DFT results

InAl3As4 [P-43m], substitutional beryllium on the indium site, ordered alloy
functional: r2SCAN
shortest Be–As separation, defect charge -1: 2.31 Å
beryllium displacement from the lattice site in the -1 charge state: 0.00 Å